First-principles data

## SnMg2GeO6 (R3, rhombohedral)
PBE results
hole effective mass m_h* harmonically averaged over directions: 2.086 m_0

## SrCa2P2O8 (R-3m, rhombohedral), +2.4% [0001] uniaxial strain
PBEsol results
remark: doubtful
hole effective mass m_h* harmonically averaged over directions: 1.924 m_0

## Ge4S2SeTe (Pm, monoclinic)
LDA results
hole effective mass m_h* harmonically averaged over directions: 0.630 m_0

## SnSi2O6 (C2), -1.6% biaxial strain in the (001) plane
PBE results
remark: doubtful
hole effective mass m_h* harmonically averaged over directions: 3.272 m_0

## HfFe2SrO6 (R3, rhombohedral), biaxial ε_∥ = +2%, (0001) plane
PBE results
hole effective mass m_h* harmonically averaged over directions: 3.196 m_0
largest local magnetic moment (spin contribution): 3.748 μ_B
strain energy: 8.143 meV per atom
mean biaxial stress (tension positive): 5.514 GPa

## NbTaNa2O6 (R3, rhombohedral)
PBEsol results
remark: doubtful
hole effective mass m_h* harmonically averaged over directions: 4.667 m_0

## Zr3Ge3N8 (Imm2, orthorhombic)
PBE results
remark: doubtful
hole effective mass m_h* harmonically averaged over directions: 2.640 m_0

## half-Heusler FeTaSb, +1.5% [110] uniaxial strain
LDA results
remark: doubtful
hole effective mass m_h* harmonically averaged over directions: 0.948 m_0